| Formula | Space group | System | Functional | Remark | Result |
|---|---|---|---|---|---|
| orthorhombic YPd2Si | Pnma | r²SCAN geometry, cell setting with c < b < a | r²SCAN + spin-orbit coupling + Boltzmann transport with a constant relaxation time | the same calculation in r2SCAN missed its lab check on Hall coefficients for a constant mean free path; so anisotropic that a polycrystal's value can lie far from the mean | weak-field ordinary Hall coefficient at 295 K with the magnetic field along the a axis -12.1 ×10⁻¹⁰ m³/C; low-field ordinary Hall constant at 295 K for a field applied along the b direction (positive if hole-like) 3.15 ×10⁻¹⁰ m³/C; ordinary weak-field Hall coefficient at 295 K with the field along the c axis (negative for electron-like carriers) -7.10 ×10⁻¹⁰ m³/C; direction-averaged ordinary low-field Hall coefficient RH at 295 K (negative for electrons) -5.35 ×10⁻¹⁰ m³/C |
| tetragonal (P42/nmc) Hf0.5Zr0.5O2 with Ba on 6.25% of the cation sites and compensating vacancies on 3.12% of the O sites | - | stress-free, one quasi-random Hf15Zr15Ba2O62 cell | DFT-r2SCAN | not checked against measurements; the tetragonal cell is distorted, and is tetragonal only on average | one third of the trace of the optical dielectric tensor 4.80 |
| wurtzite ZnO | P6_3mc | As_Zn center, in the q = +3 charge state | DFT-r2SCAN | - | O Bader charge (mean of 4 atoms, 1.7 Å from defect centre) -1.20 e; atoms-in-molecules (AIM) charge of one oxygen atom 3.2 Å from the defect's center -1.27 e; Zn Bader charge (mean of 3 atoms, 3.3 Å from defect centre) 1.28 e; Zn Bader charge (mean of 9 atoms, 3.4 Å from defect centre) 1.28 e |
| Ge(100)-(2×1), with one H on each dimer atom | - | band of the antisymmetric deformation of CH3 bonded to Si (6 modes per cell) at the reacting site after the step Ge-H* + SiMe3(NMe2) → Ge-SiMe3* + HNMe2, 1.3 nm² cell | DFT-PBEsol | not checked against measurements; the product may have lower forms; rough, from few k-points | IIR per cell (in-plane, x + y) 42 km/mol |
| amorphous phase of In-Ga-Zn-O with 2:1:1 cation stoichiometry | - | Zn atom (bonded to 4 O at 1.88 to 2.00 Å), melt-quench model no. 4, without defects | DFT-r2SCAN | such values missed their lab check; a learned potential made the glass | ⁶⁷Zn NQCC (C_Q) 16.1 MHz; quadrupolar asymmetry parameter ηQ 0.76 |
| the reaction CH3C(C)C(CC)CHCHCC* → CH3C(C)C(C)CHCHCC* + C* on Ru(0001) | - | - | optB88-vdW//rev-vdW-DF2 | not checked against measurements | reaction energy relative to isolated adsorbed species, without coadsorbate interactions -0.60 eV |
| NiCl2(10-14) with one added NiCl2 unit | - | added Ni atom (originally bonded to 4 Cl) carrying 2 hfac (the surface has 2 Cl fewer), 1.44 nm² cell | r²SCAN+rVV10 | crowded by its periodic images | Bader charge on Ni 1.31 e; total ligand charge from Bader analysis -1.40 e; displacement of the Ni atom away from the surface 0.55 Å; minimum Ni-surface bond length 2.28 Å; CN of Ni to the surface (remaining bonds, excluding ligands) 1 |
| formation of neutral [CrCl2(OH)(H2O)3] and H⁺ from the [CrCl2(H2O)4]⁺ cation in water | - | - | LC-ωPBE-D3(BJ)/SMD//B3LYP-D4 with no outer waters and a literature proton hydration energy | the same calculation in ωB97M-V/SMD missed its lab check; the method's mean absolute error on like measurements is 4.1 log units | acidity constant pK_a at 25 °C 4.0 |
| the gas-phase abstraction Ru(EtCp)(dmpd) + OH → Ru(cyclo[C(CH2CH2)CHCHCHCH])(dmpd) + H2O | - | dmpd: 2,4-dimethylpentadienyl | transition-state theory with Eckart tunneling on PBE0-D3(BJ)//ωB97X-D3(BJ) | not checked against measurements; overstated, as the saddle lies below the reactants; the pair may be trapped as a complex | log₁₀ of the rate coefficient in cm³ molecule⁻¹ s⁻¹ at 100 °C in the high-pressure limit -9.9; log₁₀ of the rate coefficient in cm³ molecule⁻¹ s⁻¹ at 200 °C in the high-pressure limit -10.6; log₁₀ of the rate coefficient in cm³ molecule⁻¹ s⁻¹ at 300 °C in the high-pressure limit -11.1; log₁₀ of the rate coefficient in cm³ molecule⁻¹ s⁻¹ at 400 °C in the high-pressure limit -11.4 |
| the CsCl-type NiAl(110) / 12.1 F atoms per nm² / CsCl-type NiAl(110) junction | - | listed from the bottom up, close-packed rows parallel | RPBE | the same calculation in r2SCAN missed its lab check; an idealized interface; the parted faces rebuild; a lower structure may exist | work of separation for the easiest cleavage plane 0.62 J/m^2 |
| the gas-phase reaction POCl3 → PCl3 + O | - | - | CCSD(T)//PBE0-D3(BJ) | not checked against measurements | enthalpy of bond dissociation at 298 K 507.2 kJ/mol |
| Si(111), with one H on each top Si atom | - | etch step (*Si)3Si(OH) + H2O(g) + H2O(g) → (*Si)2Si(OH)2 + *SiH + H2O(g) (H2O breaking the Si-Si back bond, with a second H2O as the proton's relay), 1.15 nm² cell | HSE06-D3(BJ)//r²SCAN+rVV10 | its k-points omit Γ, so the gap may be too wide | computed band gap of the thin slab before the reaction step, including surface states 1.84 eV; position of the slab's highest filled level prior to reaction, with the vacuum level set to zero -5.22 eV; position of the slab's lowest empty level prior to reaction, with the vacuum level set to zero -3.37 eV; computed HOMO–LUMO gap of the thin slab at the transition state, including surface states 1.75 eV; computed electronic gap of the thin product slab (surface states included, no gas-phase products present) 1.90 eV; slab HOMO energy vs. vacuum after reaction, with any gas-phase product removed -5.28 eV |
| gas-phase ligand-exchange reaction Rh(CH2CHCH2)(CO)2 + SiH2Cl2 → RhCl(CO)2 + SiH2ClCH2CHCH2 | - | - | r²SCAN-D4//ωB97X-D3(BJ) | not checked against measurements | relative enthalpy ΔH of the singlet TS in step 2 of 2 at 298 K (separated reactants as zero) 85.3 kJ/mol |
| bare AlN(10-10) | - | etch step CH3F(g) → CH3 (on 1 N) + F (on 1 Al) (CH3F breaking its C-F bond), 0.93 nm² cell | r²SCAN+rVV10 | not checked against measurements | reactant adsorption energy (negative if bound) -0.99 eV; energy change on forming the product from the separated reactants -3.80 eV |
| gaseous IrH | - | name: iridium monohydride | r²SCAN-D4//ωB97X-D3(BJ) | not checked against measurements | vertical ionization potential 8.83 eV; AIE 8.83 eV |
| monoclinic HfO2 | - | Se_O center, at the O site with 3 Hf neighbors (average distance 2.08 Å), spin moment 0 μB in the +6 charge state and 1 μB in the +5 charge state, with the +5 charge state in a metastable structure | DD-r²SCAN | it has rearranged away from the named sites; one charge is never the lowest (negative U); an unsure charge correction; such values missed their lab check | Eem^vert (e⁻ capture, initial q = +6) 2.82 eV |
| gas-phase ion-pair formation e⁻ + InH2Ph → InH2⁺ + Ph⁻ + e⁻ | - | - | ωB97M-V//ωB97X-D3(BJ) | not checked against measurements | 0 K thermochemical threshold energy 8.75 eV |
| the reaction TiNCl* → TiCl* + N* on N/Ti-terminated TiN(100) | - | - | RPBE//rev-vdW-DF2 | - | activation barrier relative to the adsorbed reactant 3.27 eV |
| gas-phase dissociation GaMe2(nBu)⁺ → GaMe(nBu)⁺ + CH3 | - | - | ωB97M-V//ωB97X-D3(BJ) | not checked against measurements | fragmentation energy at 0 K 0.81 eV |
| Si3Ge (P-4m2) with Ga on 3.12% of the Ge sites (3.8×10²⁰ cm⁻³) | - | ordered alloy, periodic array of neutral dopants, at the undoped r2SCAN lattice, no spin-orbit coupling | LAK on r²SCAN geometries | the same calculation in HSE06 missed its lab check | m*_opt along c (rigid-band model of the undoped host at the same hole density) 0.338 m₀; hole optical effective mass perpendicular to c from the rigid bands of the pristine host at equal carrier density 0.341 m₀ |
| C54 TiGe2 | - | lattice parameters ordered a < b < c | PBEsol + Boltzmann transport | the same calculation in r2SCAN missed its lab check | electron-phonon resistivity at 373 K along [100] 15.9 uOhm cm; electron-phonon resistivity at 373 K along [010] 18.6 uOhm cm; phonon-limited electrical resistivity along c at 373 K 16.9 uOhm cm; ρph,avg at 373 K (average over directions) 17.1 uOhm cm |
| Zr(NEtMe)4 adsorbed on Si0.5Ge0.5(100)-(2×1), with one H on each dimer atom | - | associative (non-dissociative) adsorption at 0.41 nm⁻² | rev-vdW-DF2//r²SCAN+rVV10 | not checked against measurements; one random arrangement of the alloy | binding energy to the surface (negative if bound) -0.69 eV |
| cubic In2O3 | - | N_O-F_i complex, charge -1, spin 1/2, about C1 symmetry, nucleus: F with 4 In at 2.22 to 2.41 Å and 4 O at 2.44 to 2.53 Å, part of the defect, 4.14 Å from the atom with the most spin | DFT-HSE06 | a lower, rearranged state exists | net unpaired spin inside the atomic Voronoi polyhedron -0.001 electrons; spin-up minus spin-down p occupation in the atom's PAW sphere -0.001 electrons |
| gaseous SiF2ClI | - | name: chlorodifluoroiodosilane | CCSD(T)//ωB97X-D3(BJ) | - | vertical ionization potential 10.54 eV; AIE 10.10 eV |
| post-reactive complex for MoO2I2 + Zn(C2H5)2 → MoO2(C2H5)I + Zn(C2H5)I (ligand exchange, gas phase) | - | spin multiplicity 1 | ωB97X-D3(BJ) | - | scissile Mo–I bond distance 4.08 Å; Mayer bond order for the molybdenum–iodine bond that undergoes cleavage in the reaction 0.04; scissile Zn–C bond distance 4.44 Å; Mayer bond order for the zinc–carbon bond that undergoes cleavage in the reaction 0.00; separation of the molybdenum and carbon atoms between which the reaction forms a bond 2.07 Å; Mayer bond order of the new Mo–C bond made by the reaction 1.08 |
| SiO2(101) (α-cristobalite, 4.9 single silanols/nm²) | - | band of the O-H stretch of weakly hydrogen-bonded OH bonded to Si (one mode per cell) at the reacting site before the step O-H* + Hf(NEtMe)4 → O-Hf(NEtMe)3* + HNEtMe, simulation cell of 1.6 nm² | rev-vdW-DF2 | not checked against measurements | integrated IR absorption intensity per cell, polarised along the surface normal 17 km/mol |
| amorphous phase of In-Ga-Zn-O with 3:1:1 cation stoichiometry | - | O atom (bonded to 2 In and 2 Ga at 1.84 to 2.51 Å), melt-quench model no. 4, without defects | r²SCAN with semicore states | such values missed their lab check; a learned potential made the glass | ¹⁷O QCC (C_Q) 3.13 MHz |
| shorted PbTiO3-based FeCAP (P4mm phase, (001) orientation) with Pt(001) electrodes | - | 21 cation planes thick, ending in PbO, fcc Pt strained to fit the film, abrupt single-domain model, planes counted from the interface that the polarization points away from | r²SCAN+rVV10 | not checked against measurements | layer-projected DOS at the Fermi energy, cation layer 19 0.0015 per eV per cation; layer-projected DOS at the Fermi energy, cation layer 20 0.0099 per eV per cation; layer-projected DOS at the Fermi energy, cation layer 21 0.066 per eV per cation |
| NH2O⁻ attack on Si(OH)3-OH in aqueous solution with Si–O bond cleavage | - | 1 M etchant, 3 more waters treated explicitly, associative channel | ωB97M-V/SMD//B3LYP-D4 | this method missed its lab check | largest free energy barrier at 25 °C measured from the reactants or any preceding minimum 70.2 kJ/mol; log₁₀(k_TST/s⁻¹) per bond (25 °C, [etchant] = 1 M) 0.5; log_10 of the second-order transition-state theory rate constant per bond in M⁻¹ s⁻¹ (25 °C, dilute limit) 5.7 |
| monoclinic WO3 | P2_1/c | Cu_i center | DFT-HSE06 | a lower state may be missing; less sure for a partly filled d or f shell; the host's gap is unsure; this method missed its lab check | (3+/2+) level relative to the valence band maximum 1.42 eV; (3+/2+) level's depth below the conduction band minimum 1.69 eV; (2+/1+) level relative to the valence band maximum 2.12 eV; (2+/1+) level's depth below the conduction band minimum 0.99 eV |
| a-InZnO (In:Zn = 1:1) | - | Zn atom (bonded to 4 O; 3.48 Å from the defect) at an O vacancy holding one H (charge -1; as H on metal; the missing O was bonded to 2 In and 1 Zn; nearest metals In at 1.6 Å, In at 1.8 Å, Zn at 2.3 Å, In at 3.2 Å and In at 3.3 Å) | DFT-r2SCAN | not checked against measurements; a learned potential made the glass; the structure isn't a minimum in HSE06; it may ionize in a larger cell; metals trap two of the electrons, and in HSE06 such forms are almost never as stable as charge +1; without the cell's charged background, about 0.2 eV higher per unit of positive charge; with the core hole its sign may differ | initial-state contribution to the Zn 1s binding energy shift from the average over Zn atoms in the defect-free film -0.03 eV; initial-state Zn 1s core-level shift (CLS) from the same atom's binding energy in the pristine structure -0.20 eV |
| a-InGaZnO4 at a low density of 5.24 g/cm³ | - | O atom (bonded to 1 In, 1 Ga and 1 Zn; 3.32 Å from the defect) at an O vacancy (charge +2; the missing O was bonded to 1 In, 1 Ga and 1 Zn; nearest metals In at 2.2 Å, Zn at 2.7 Å, Ga at 2.8 Å, Zn at 3.0 Å and Zn at 3.2 Å) | DFT-r2SCAN | not checked against measurements; a learned potential made the glass; without the cell's charged background, about 0.2 eV higher per unit of positive charge; with the core hole its sign may differ | initial-state contribution to the O 1s binding energy shift from the average over O atoms in the defect-free film -0.15 eV; initial-state O 1s core-level shift (CLS) from the same atom's binding energy in the pristine structure 0.27 eV |